crystal & space group & system & theory & remark & result \\
\hline
ordered inverse spinel Zn2SnO4 & P4122 & Mo at the Zn position, 4a site, CN = 6 (O), d_avg = 2.13 Å & r²SCAN with HSE06 band edges & a lower state may be missing; less sure for a partly filled d or f shell; an unsure finite-size correction; the host's gap may be too narrow & E(4+/3+) - E_VBM 0.75 eV; E_CBM - E(4+/3+) 2.52 eV; E(3+/2+) - E_VBM 1.57 eV; E_CBM - E(3+/2+) 1.70 eV \\
bilayer of MoSiGeN4 (N-Ge-N-Mo-N-Si-N from the bottom) on WSi2N4 with its upper layer shifted 1/6 of the cell's long diagonal from AbBcBbA AcCbCcA stacking & - & sites lettered from the bottom, anions in capitals, strained to a common lattice, AbBcBbA BaAcAaB is at 1/3 & r²SCAN+rVV10 & not checked against measurements & energy relative to AbBcBbA BaAcAaB stacking 55.05 meV per unit cell; van der Waals gap (distance between facing atomic planes) 3.154 Å; electrostatic potential offset between vacuum plateaus (top minus bottom) 578.4 mV \\
a-InGaO (In:Ga = 1:2) & - & O atom (bonded to 3 Ga; 3.04 Å from the defect) at an O vacancy (charge 0; the missing O was bonded to 2 In and 2 Ga; nearest metals Ga at 1.5 Å, In at 1.8 Å, In at 2.2 Å, Ga at 2.5 Å and Ga at 3.7 Å) & r2SCAN meta-GGA & not checked against measurements; a learned potential made the glass; with the core hole its sign may differ & initial-state O 1s core-level shift (CLS) from the mean O binding energy in the defect-free film -0.25 eV; initial-state oxygen 1s core-electron binding energy minus that of the same atom without the defect -0.15 eV \\
reaction Ti(C6H6)2(g) + 4 SiH3Cl(g) → TiSi2(s) + C6H6(g) + 2 SiCl2(g) + 3 C2H2(g) + 6 H2(g) & - & - & RPBE//rev-vdW-DF2 & this method missed its lab check, putting depositions too far uphill & electronic contribution to the reaction energy 7.16 eV; ΔG at 200 °C with each gas at 1 bar 2.07 eV; ΔG at 300 °C with each gas at 1 bar 1.12 eV; ΔG at 400 °C with each gas at 1 bar 0.16 eV \\
the aqueous conversion of [Co(C2HO4)(H2O)5]²⁺ (octahedral, singlet, ligand bound by 1 carboxyl O, protonated at carboxyl O) to [Co(C2HO4)(H2O)4]²⁺ (octahedral, singlet, ligand bound by 2 carboxyl O, protonated at carboxyl O) & - & balanced by liquid water; ligand, in any protonation state: oxalate & PBE0-D3(BJ)/SMD//B3LYP-D4 with no outer waters & not checked against measurements & ΔG° at 25 °C -3.2 kJ mol⁻¹ \\
the aqueous cleavage of the Si-Ge bond of SiH2-Ge on an edge of a ten-atom cage cut from silicon and capped with H, as on a (100) face, with Si elsewhere (a cluster model of SiGe) by HF & - & 3 further explicit waters, etchant at 1 mol/L, an alternative to the lowest path found, associative path & LC-ωPBE-D3(BJ)/SMD//B3LYP-D4 & this method missed its lab check; ωB97M-V's barriers for Ge and SiGe are far above those from measured etch rates & Gibbs energy of activation at 25 °C taken as the largest increase from the reactants or any preceding minimum 116.9 kJ mol⁻¹ \\
amorphous In-Ga-Zn oxide (In:Ga:Zn = 2:3:1) & - & O atom (bonded to 2 In and 2 Ga at 1.91 to 2.26 Å), defect-free, quenched sample 4 & LAK on r²SCAN geometries & such values missed their lab check; a learned potential made the glass & oxygen-17 quadrupolar coupling C_Q 2.51 MHz \\
the reaction HCOOH* → HCO* + OH* on Ir(111) precovered with 7.8 Cl per nm² & - & 1.03 nm² cell & optB88-vdW//rev-vdW-DF2 & the same calculation in rev-vdW-DF2 missed its lab check on clean surfaces' barriers; the layer rearranges into a higher form than its reference, and a lower one may exist; the search may have missed a lower arrangement of the layer & ETS − EIS, with the adsorbed reactant as initial state 1.08 eV; Ea of the reverse step, with the products adsorbed apart as the reference 0.45 eV; transition-state energy referenced to the vapour-phase reactant 0.72 eV \\